Within DD-PBE0, substitutional N at the O site in amorphous InGaZnO4 quenched at 3 K/ps (O site originally coordinated by Zn (1.98 Å) and three In (2.15, 2.17 and 2.19 Å)) (remark: a learned potential made the glass; not checked against measurements, and a related check on crystals missed; one site in one model) is found to have an Ec − ε(+/−) of 1.39 eV and an ε(+/−) − Ev of 2.19 eV.